Simulation summary

[r²SCAN-D4//ωB97X-D3(BJ)] electron-attachment-induced PF3 loss from gas-phase Mo(PF3)3 giving Mo(PF3)2⁻ (remark: not checked against measurements): thermochemical threshold energy at 0 K = 0.90 eV